Computed values

Ca3MgSO3 (Amm2, orthorhombic) / DFT-r2SCAN (remark: doubtful) / CBM effective mass: 0.59 m0
Ag4TaNb3O12 (Im-3m, cubic) / MS1 / CBM effective mass: 0.41 m0
Cs2MgCdSbAs (I2_12_12_1, orthorhombic) / DFT-PBEsol / CBM effective mass: 0.17 m0
Sn3Si3N8 (Pm, monoclinic) / DFT-HSE06 / CBM effective mass: 0.32 m0
SnGe2ZnO4 (Pm, monoclinic) / r²SCAN+rVV10 / CBM effective mass: 0.49 m0
MgAsTe2Br (C2/m, monoclinic) / DFT-r2SCAN / CBM effective mass: 0.28 m0
Ag2WSe4 (I-42m), sheet, 1 layer / HISS / CBM effective mass: 1.82 m0
InGa5Se5S (Cm, monoclinic), 2D sheet, 2 layers / r²SCAN+D3(BJ) / CBM effective mass: 0.17 m0